Computed values

We ran r²SCAN+rVV10 on glassy In2O3–GeO2–ZnO–Al2O3 (39.3 mol% In2O3, 32.6 mol% GeO2, 19.3 mol% ZnO, 8.9 mol% Al2O3) (remark: a learned potential made the glass) and found that its Cahill-Pohl minimum thermal conductivity at 300 K is 0.92 W/(m K), its Cahill-Pohl minimum thermal conductivity at high temperature is 1.0 W/(m K), its longitudinal speed of sound is 5.05 km/s and its transverse speed of sound is 2.56 km/s.